First-principles data

According to DFT-HSE06, substitutional P on the Se sublattice next to an adjacent V_Se in the same Se sublayer of unsupported monolayer 2H-WSe<sub>2</sub> (remark: not checked against measurements) has a formation energy when neutral (from black P and solid Se) of 4.38 eV.